Calculated properties

## LiUN2 (I41/amd)
r2SCAN results
ρ: 8.49 g/cm3
energy relative to competing phases: -55 meV per atom
cohesive energy per atom: 5.58 eV per atom

## Cd$_{2}$HfCN$_{4}$ (#164)
HSE06 results
theoretical band gap: 1.3 eV

## Mn3Al4Si2C2 (C2/c)
r2SCAN results
ρ: 4.24 g/cm3
cohesive energy per atom: 4.54 eV per atom
density of states at the Fermi level: 0.231 per eV per atom

## InSbTeSe2 (R3m)
r2SCAN results
K$_{0}$: 25 GPa

## Li2ZnSnS4 (I-4)
r2SCAN+rVV10 results
modulus of rigidity: 20 GPa
Young's modulus E: 52 GPa

## Sn$_{7}$Al$_{2}$Pt$_{3}$Lu$_{4}$Dy$_{6}$Ce$_{2}$O$_{42}$ (#164)
r2SCAN results
remark: 4f moments left out
total magnetic moment per atom: 0.0 Bohr magnetons per atom

## Ni(BrO3)2 (P21)
r2SCAN+U results
enthalpy of formation: -0.2 eV per atom

## In$_{3}$CuP$_{2}$Te$_{2}$ (#115)
r2SCAN+rVV10 results
ρ: 5.46 g/cm3
energy relative to competing phases: 12 meV per atom
cohesive energy per atom: 3.35 eV per atom

## (010) ReCuO$_{4}$ surface (#63)
r2SCAN+U results
ionization potential (IP): 6.2 eV

## GeRe$_{2}$O$_{6}$ (#60)
r2SCAN results
modulus of rigidity: 147 GPa
Young's modulus E: 372 GPa

## W$_{2}$Si$_{3}$O$_{12}$ (#15)
an optimally tuned hybrid (PBE-based) results
tuned amount of Fock exchange in the short range: 24.3 %
spread of the Wannier function used for tuning: 1.06 Å²

## RuN$_{3}$Cl$_{2}$ (#2)
DD-r2SCANH with spin-orbit coupling results
theoretical band gap: 4.8 eV

## In3Ga4Sb3Te6 (F222)
HSE06 results
enthalpy of formation: -0.3 eV per atom

## K$_{2}$SbAsS$_{4}$ (#7), temperature: 600, bands: hse06, doping: 21
Boltzmann transport with scattering in proportion to the density of states (r2SCAN's bands fitted to HSE06's, with spin-orbit coupling) results
thermopower at 600 K for electron doping of 10²¹ cm⁻³ in the DOS scattering model: -68 uV/K
thermopower at 600 K for hole doping of 10²¹ cm⁻³ in the DOS scattering model: 76 uV/K

## Bi$_{2}$Pb$_{3}$Te$_{6}$ (#12)
r2SCAN, of the electrons alone, at long wavelengths results
birefringence: 0.475
RI: 5.159

## SnGe$_{2}$O$_{6}$ (#60)
Boltzmann equation in r2SCAN results
r2SCAN BTE coherent share of κ$_{lat}$ at 300 K: 4.09 %
max-to-min anisotropy ratio of the phonon thermal conductivity at 300 K from r²SCAN BTE calculations: 1.22
r2SCAN phonon thermal conductivity κ$_{ph}$ in the direction of poorest heat conduction at 300 K: 14.2 W/m·K
mean relative phonon linewidth at 300 K (BTE, r2SCAN): 0.95 %
directionally averaged lattice thermal conductivity κ$_{L}$ at 300 K from the r2SCAN phonon BTE: 16.18 W/m·K

## KIn$_{4}$P$_{4}$F$_{24}$I (#79), gap: G0W0
the Bethe-Salpeter equation (on r2SCAN's bands, from G0W0's gap) results
theoretical first bright exciton energy (based on the G0W0 gap): 5.23 eV

## NbRaO$_{3}$ (#221), double counting: following, kelvin: 600, wavelength: 633
r2SCAN+DMFT at 600 K with no U on the anions results
band gap in the paramagnetic state (DMFT optics): 0.0 eV
633 nm optical reflectivity within DMFT: 27 %
DMFT-calculated linear absorption coefficient for 633 nm light: 11.6 per μm
∫σ$_{DMFT}$(ω)dω/∫σ$_{band}$(ω)dω for ħω below 0.5 eV: 84 %
solar absorptance α$_{s}$ of the smooth metallic surface (DMFT): 47 %
DMFT-calculated visible light transmission (VLT) through a 10 nm metal layer: 95 %

## Nb$_{4}$Sr$_{3}$O$_{8}$Te (#11)
HSE06 results
theoretical E$_{g}$ (direct): 1.86 eV

## wolframite-type TaGaO$_{4}$
HSE06 results
V/N: 11 Å^3/atom

## Be$_{7}$ZnO$_{8}$ (#36)
r2SCAN results
ρ: 3.61 g/cm3
energy relative to competing phases: 38 meV per atom
cohesive energy per atom: 5.95 eV per atom

## LiNiAsO4 (Imma)
harmonic phonons (r2SCAN+U, with PBEsol+U's Born charges) results
softest zone-centre optic mode frequency (r²SCAN+U, negative when imaginary): 169 cm^-1
highest zone-centre mode frequency from r²SCAN+U, neglecting LO–TO splitting: 806 cm^-1
minimum phonon frequency over cell-doubling q-points calculated with r2SCAN+U (negative values indicate imaginary modes): 99 cm^-1
largest imaginary phonon frequency (r2SCAN+U, reported as negative, 0 if none): 0 cm^-1
maximum phonon frequency (r2SCAN+U): 860 cm^-1
⟨ω$_{ph}$⟩ (r2SCAN+U): 407 cm^-1

## (21$\bar{3}$1) CuTaSi surface (#189)
r2SCAN results
surface energy per unit area: 2.1 J/m2

## (211) Ni$_{2}$PaDyB$_{8}$ surface (#139), spin polarization neglected
r2SCAN results
surface energy per unit area: 2.5 J/m2